Computed values

β-Si3N4(0001) with 6.0 NH2 and 6.0 NH per nm², surface N atom (bonded to H and Si, and to Hf of the adsorbate; accepting an H bond from N; 0.1 Å above the adsorbate-free surface's top heavy atom) beside the adsorbed product of the step N-H* + Hf(OtBu)4 → N-Hf(OtBu)3* + tBuOH, coverage 0.67 per nm² / r²SCAN ΔSCF on r²SCAN+rVV10 geometries (remark: its lab check passed, but had no case like this; the product may have lower forms) / N 1s binding energy (referenced to the vacuum level of the adsorbate-free surface, calibrated to one measured line) 400.46 eV / XPS chemical shift of N 1s from the substrate component 0.04 eV / N 1s XPS shift due to initial-state effects, measured from the substrate's own peak -0.02 eV / core-hole screening contribution to the N 1s BE shift relative to the substrate signal 0.06 eV